LAK on r²SCAN geometries predicts that an O atom (bonded to 1 In and 2 Ga; 2.40 Å from the defect) at an O vacancy (charge +2; the missing O was bonded to 1 In and 2 Ga; nearest metals Ga at 2.0 Å, Ga at 2.1 Å, In at 2.2 Å, Ga at 3.3 Å and Ga at 3.5 Å) in amorphous In-Ga oxide (In:Ga = 1:2) (remark: such values missed their lab check; a learned potential made the glass) has a ¹⁷O C_Q of 5.75 MHz.

DFT (r2SCAN) gives an O atom (bonded to 3 In and 1 Zn; 2.94 Å from the defect) at an O vacancy with one H 2.6 Å away (charge -1; as H on metal; the missing O was bonded to 1 In, 1 Ga and 2 Zn; the metals nearest to the vacant site are Ga at 1.6 Å, In at 1.7 Å, Zn at 2.2 Å, Zn at 2.3 Å and Zn at 3.6 Å) in a-InGaZnO (In:Ga:Zn = 2:1:1) (remark: such values missed their lab check; a learned potential made the glass; metals trap two of the electrons, and in HSE06 such forms are almost never as stable as charge +1) a ¹⁷O C_Q of -2.23 MHz and an electric field gradient asymmetry parameter of 0.82.

DFT (r2SCAN) gives an O atom (bonded to 4 In; 3.15 Å from the defect) at interstitial H (charge -1; as H on metal; nearest metals In at 1.9 Å, In at 2.0 Å, In at 2.6 Å, In at 3.2 Å and In at 3.5 Å) in amorphous oxide of In and Zn in the atomic ratio 1:1 (remark: such values missed their lab check; a learned potential made the glass; usually not the lowest form at this charge) a ¹⁷O C_Q of -1.97 MHz and an electric field gradient asymmetry parameter of 0.50.

DFT (r2SCAN) gives an O atom (bonded to 2 In, 1 Ga and 1 Zn; 2.64 Å from the defect) at an O vacancy (charge 0; the missing O was bonded to 2 In and 2 Ga; nearest metals In at 1.9 Å, Ga at 2.1 Å, Ga at 2.2 Å, In at 2.4 Å and Zn at 2.9 Å) in amorphous In-Ga-Zn oxide (In:Ga:Zn = 2:1:2) (remark: such values missed their lab check; a learned potential made the glass; it may ionize in a larger cell; the sign means little, as η is near 1) a ¹⁷O C_Q of 1.99 MHz and an electric field gradient asymmetry parameter of 0.90.

LAK on r²SCAN geometries predicts that an O atom (bonded to 3 In and 1 Ga; 3.85 Å from the defect) at an O vacancy (charge 0; the missing O was bonded to 1 In and 2 Zn; nearest metals Zn at 1.6 Å, In at 1.6 Å, Zn at 1.9 Å, Ga at 3.4 Å and Ga at 3.6 Å) in a-InGaZnO (In:Ga:Zn = 1:2:1) (remark: such values missed their lab check; a learned potential made the glass) has a ¹⁷O C_Q of 2.37 MHz.

DFT (r2SCAN) predicts that an O atom (bonded to 2 In and 2 Ga; 3.95 Å from the defect) at interstitial H (charge +1; as a hydroxyl; nearest metals In at 2.4 Å, In at 2.4 Å, In at 2.7 Å, Ga at 2.7 Å and Ga at 2.9 Å) in amorphous oxide of In and Ga in the atomic ratio 2:1 (remark: such values missed their lab check; a learned potential made the glass) has a ¹⁷O C_Q of 3.03 MHz and an electric field gradient asymmetry parameter of 0.36.

DFT (r2SCAN) gives an O atom (bonded to 2 In, 1 Ga and 1 Zn; 3.51 Å from the defect) at interstitial H (charge -1; as a hydroxyl; nearest metals Ga at 2.4 Å, In at 2.6 Å, In at 2.7 Å, In at 2.7 Å and In at 3.2 Å) in amorphous In-Ga-Zn oxide (In:Ga:Zn = 10:1:1) (remark: such values missed their lab check; a learned potential made the glass; metals trap two of the electrons, and in HSE06 such forms are almost never as stable as charge +1; includes a lasting rearrangement of the glass) a ¹⁷O C_Q of 2.41 MHz and an electric field gradient asymmetry parameter of 0.68.

LAK on r²SCAN geometries gives an O atom (neighbours In at 2.13 Å (which has 5 O), In at 2.29 Å (5 O), In at 2.32 Å (6 O), In at 2.33 Å (5 O); 2.4 Å from the defect) at an O vacancy (charge 0; the missing O was bonded to 3 In; nearest metals In at 1.9 Å, In at 1.9 Å, In at 2.5 Å, In at 3.0 Å and Ga at 3.4 Å) in a-InGaZnO (In:Ga:Zn = 3:2:1) (remark: such values missed their lab check; a learned potential made the glass) a ¹⁷O C_Q of -2.30 MHz and an electric field gradient asymmetry parameter of 0.54.

HSE06 on r²SCAN geometries predicts that an O atom (bonded to 1 Ga and 3 Zn; 3.88 Å from the defect) at an O vacancy holding two H (charge +2; as one H on metal and a hydroxyl; the missing O was bonded to 2 Ga and 1 Zn; nearest metals Ga at 1.9 Å, Ga at 1.9 Å, Ga at 2.9 Å, Zn at 3.0 Å and Zn at 3.3 Å) in amorphous Ga-Zn oxide (Ga:Zn = 1:2) (remark: such values missed their lab check; a learned potential made the glass) has a ¹⁷O C_Q of 2.22 MHz.

HSE06 on r²SCAN geometries gives an O atom (bonded to 2 In and 2 Zn; 3.73 Å from the defect) at an O vacancy holding two H (charge +2; as one H on metal and a hydroxyl; the missing O was bonded to 2 In and 2 Zn; nearest metals In at 2.1 Å, Zn at 2.1 Å, Zn at 2.4 Å, In at 2.8 Å and Zn at 3.0 Å) in amorphous oxide of In and Zn in the atomic ratio 1:2 (remark: such values missed their lab check; a learned potential made the glass) a ¹⁷O C_Q of 2.64 MHz.

HSE06 on r²SCAN geometries gives an O atom (bonded to 2 Ga and 1 Zn at 1.84 to 2.03 Å) in amorphous oxide of Ga and Zn in the atomic ratio 1:1 (quenched sample no. 8, free of defects) (remark: such values missed their lab check; a learned potential made the glass) a ¹⁷O C_Q of 5.65 MHz.

DFT (r2SCAN) predicts that an O atom (bonded to 2 In and 2 Zn; 3.80 Å from the defect) at interstitial H (charge -1; as H on metal; nearest metals Zn at 1.6 Å, In at 2.0 Å, Zn at 2.4 Å, Zn at 2.6 Å and Zn at 3.2 Å) in amorphous In-Ga-Zn oxide (In:Ga:Zn = 5:1:6) (remark: such values missed their lab check; a learned potential made the glass; usually not the lowest form at this charge; includes a lasting rearrangement of the glass) has a ¹⁷O C_Q of 2.52 MHz and an electric field gradient asymmetry parameter of 0.81.

DFT (r2SCAN) gives an O atom (bonded to 1 In and 3 Zn; 2.44 Å from the defect) at interstitial H (charge -1; as a hydroxyl; nearest metals Zn at 2.4 Å, Zn at 2.4 Å, Zn at 2.7 Å, Zn at 2.8 Å and Zn at 2.9 Å) in amorphous oxide of In and Zn in the atomic ratio 1:3 (remark: such values missed their lab check; a learned potential made the glass; it may ionize in a larger cell; metals trap two of the electrons, and in HSE06 such forms are almost never as stable as charge +1; includes a lasting rearrangement of the glass) a ¹⁷O C_Q of -3.12 MHz and an electric field gradient asymmetry parameter of 0.27.

HSE06 on r²SCAN geometries gives an O atom (bonded to 2 Ga; 3.89 Å from the defect) at interstitial H (charge +1; as a hydroxyl; nearest metals Ga at 2.4 Å, Ga at 2.5 Å, Ga at 2.6 Å, In at 2.8 Å and Ga at 2.8 Å) in amorphous oxide of In and Ga in the atomic ratio 1:5 (remark: such values missed their lab check; a learned potential made the glass) a ¹⁷O C_Q of 4.67 MHz.

HSE06 on r²SCAN geometries predicts that an O atom (bonded to 1 In and 2 Ga; 3.39 Å from the defect) at an O vacancy (charge +2; the missing O was bonded to 2 In and 1 Ga; nearest metals In at 2.3 Å, In at 2.4 Å, Ga at 3.3 Å, In at 3.4 Å and In at 3.6 Å) in amorphous In-Ga oxide (In:Ga = 1:1) (remark: such values missed their lab check; a learned potential made the glass) has a ¹⁷O C_Q of 6.53 MHz.

DFT (r2SCAN) gives an O atom (bonded to 2 Ga and 1 Zn; to 1 Ga and 2 Zn without the defect; 3.23 Å from the defect) at an O vacancy with one H 2.2 Å away (charge -1; as H on metal; the missing O was bonded to 2 Ga and 1 Zn; the metals nearest to the vacant site are Ga at 1.6 Å, Zn at 1.7 Å, Ga at 2.7 Å, Zn at 3.1 Å and Zn at 3.2 Å) in a-InGaZnO (In:Ga:Zn = 1:1:2) (remark: such values missed their lab check; a learned potential made the glass; metals trap two of the electrons, and in HSE06 such forms are almost never as stable as charge +1; includes a lasting rearrangement of the glass) a ¹⁷O C_Q of 5.67 MHz and an electric field gradient asymmetry parameter of 0.48.

HSE06 on r²SCAN geometries gives an O atom (bonded to 2 Ga and 1 Zn; 3.97 Å from the defect) at an O vacancy (charge 0; the missing O was bonded to 3 Ga; nearest metals Ga at 1.4 Å, Ga at 1.7 Å, Ga at 2.4 Å, Ga at 3.5 Å and In at 3.6 Å) in a-InGaZnO (In:Ga:Zn = 1:4:1) (remark: such values missed their lab check; a learned potential made the glass) a ¹⁷O C_Q of 5.71 MHz.

LAK on r²SCAN geometries gives an O atom (bonded to 3 Ga; 3.52 Å from the defect) at an O vacancy holding one H (charge +1; as H on metal; the missing O was bonded to 3 Ga; nearest metals Ga at 1.7 Å, Ga at 2.1 Å, Ga at 3.0 Å, Ga at 3.0 Å and Zn at 3.1 Å) in amorphous Ga-Zn oxide (Ga:Zn = 2:1) (remark: such values missed their lab check; a learned potential made the glass) a ¹⁷O C_Q of 4.93 MHz.

LAK on r²SCAN geometries predicts that an O atom (bonded to 2 In and 1 Ga; 2.68 Å from the defect) at an O vacancy with one H 4.2 Å away (charge -1; as H on metal; the missing O was bonded to 1 In and 2 Ga; the metals nearest to the vacant site are Zn at 1.7 Å, In at 1.8 Å, In at 2.3 Å, In at 2.4 Å and Ga at 3.5 Å) in a-InGaZnO (In:Ga:Zn = 4:1:1) (remark: such values missed their lab check; a learned potential made the glass; metals trap two of the electrons, and in HSE06 such forms are almost never as stable as charge +1) has a ¹⁷O C_Q of 5.03 MHz.

HSE06 on r²SCAN geometries gives an O atom (bonded to 2 In and 1 Ga; 3.25 Å from the defect) at an O vacancy holding one H (charge +1; as H on metal; the missing O was bonded to 1 In, 1 Ga and 1 Zn; nearest metals In at 1.7 Å, Zn at 2.1 Å, Ga at 2.4 Å, In at 3.2 Å and In at 3.4 Å) in a-InGaZnO (In:Ga:Zn = 2:3:1) (remark: such values missed their lab check; a learned potential made the glass; includes a lasting rearrangement of the glass) a ¹⁷O C_Q of 3.73 MHz.

DFT (r2SCAN) gives an O atom (bonded to 2 Ga and 1 Zn at 1.88 to 2.02 Å) in amorphous oxide of Ga and Zn in the atomic ratio 5:1 (quenched sample no. 3, free of defects) (remark: such values missed their lab check; a learned potential made the glass) a ¹⁷O C_Q of 6.12 MHz and an electric field gradient asymmetry parameter of 0.65.

LAK on r²SCAN geometries gives an O atom (bonded to 3 In and 1 Zn; 2.76 Å from the defect) at an O vacancy (charge +2; the missing O was bonded to 2 In and 2 Zn; nearest metals Zn at 2.1 Å, In at 2.4 Å, Zn at 2.5 Å, In at 2.7 Å and In at 3.2 Å) in amorphous In-Zn oxide (In:Zn = 2:1) (remark: such values missed their lab check; a learned potential made the glass) a ¹⁷O C_Q of -2.29 MHz.

HSE06 on r²SCAN geometries gives an O atom (bonded to 1 In and 2 Zn; 3.98 Å from the defect) at interstitial H (charge -1; as a hydroxyl; nearest metals Zn at 2.3 Å, Zn at 2.5 Å, Ga at 2.6 Å, Ga at 2.6 Å and Zn at 2.7 Å) in a-InGaZnO (In:Ga:Zn = 1:3:6) (remark: such values missed their lab check; a learned potential made the glass; it may ionize in a larger cell; metals trap two of the electrons, and in HSE06 such forms are almost never as stable as charge +1) a ¹⁷O C_Q of 5.46 MHz.

LAK on r²SCAN geometries gives an O atom (neighbours Zn at 1.87 Å (which has 4 O), In at 2.08 Å (5 O), In at 2.12 Å (5 O); 2.62 Å from the defect) at an O vacancy holding one H (charge -1; as H on metal; the missing O was bonded to 3 In and 1 Zn; nearest metals In at 2.0 Å, In at 2.0 Å, Zn at 2.3 Å, In at 2.5 Å and In at 3.7 Å) in a-InGaZnO (In:Ga:Zn = 5:1:3) (remark: such values missed their lab check; a learned potential made the glass; it may ionize in a larger cell; metals trap two of the electrons, and in HSE06 such forms are almost never as stable as charge +1) a ¹⁷O C_Q of 2.65 MHz and an electric field gradient asymmetry parameter of 0.61.